compound; space group; case; functional; remark; result
reaction Mo((CH3)3CN)(N(CH3)2)* → Mo((CH3)3CN)* + N(CH3)2* on Si-terminated Mo3Si(110); -; -; r2SCAN+rVV10//rev-vdW-DF2; this method puts whole depositions too far uphill; reaction energy at infinite separation of the adsorbed species 0.27 eV
hexagonal titanium diboride; P6/mmm, No. 191; aluminum diffusion via vacancies, on Ti's site, paired with a vacancy of Ti; optB86b-vdW on r2SCAN geometries; "not checked against measurements; activation energies built on it missed their lab check"; "in-plane migration barrier, (001) plane 5.56 eV; upper bound on the 3D migration barrier 8.67 eV; highest saddle-point energy for solute jumps, relative to the most stable solute–vacancy pair 1.85 eV"
one W atom on free-standing pristine monolayer 1H-MoS2, at 2% biaxial tension; -; -; RPBE on r2SCAN+rVV10 geometries; the same calculation in r2SCAN+rVV10 missed its lab check; ΔETS for atom permeation, referenced to the gas-phase atom -1.53 eV
zinc-blende SiGe; F-43m; Hg on Si's site, an ordered alloy, net spin 3 μB at charge +1 and 2 μB at charge 0; HSE06; the spin is unsure; "(+/0) CTL above the VBM 0.07 eV; (+/0) CTL below the CBM 1.02 eV"